First-principles data

1. hydroxylated monoclinic HfO₂(001) with 7.6 bridging OH per nm², recoil ejection of Hf from the surface, kick along the outward normal to the Hf atom, which has 6 Hf-O bonds to the surface and lies 1.70 Å below the highest atom, 1.06 nm² cell at 0 K, one trajectory after a recoil of 12.63 eV, the departing fragment being the kicked atoms with any ligands that hung on them, less any that have broken away: r2SCAN molecular dynamics (remark: may be off, as the trajectory didn't conserve energy well) magnetic moment within the departing fragment's atomic spheres at 199.25 fs 0.00 Bohr magnetons, magnetic moment within the departing fragment's atomic spheres at 249.91 fs 0.00 Bohr magnetons, magnetic moment within the departing fragment's atomic spheres at 318.91 fs 0.00 Bohr magnetons, magnetic moment within the departing fragment's atomic spheres at 383.41 fs 0.00 Bohr magnetons, magnetic moment within the departing fragment's atomic spheres at 449.41 fs 0.00 Bohr magnetons, magnetic moment within the departing fragment's atomic spheres at 528.91 fs 0.00 Bohr magnetons